{"formula": "Co6TiTa", "sg": "P4/mmm, tetragonal", "xc": "DFT (r2SCAN)", "mean atomic volume [A^3/atom]": 11}
{"formula": "PbMg3Se4", "sg": "I-42m, tetragonal", "xc": "HISS", "calculated bandgap energy [eV]": 2.3}
{"formula": "HgMgS2", "sg": "P-4m2, tetragonal", "case": "pressurized to 2 GPa", "xc": "DFT (r2SCAN)", "calculated lowest direct band-gap energy E_dir [eV]": 1.599}
{"formula": "Au2Pd3V", "sg": "Cmmm, orthorhombic", "xc": "BEEF-vdW", "remark": "not the ground state", "magnetic moment per atom [μB per atom]": 0.3}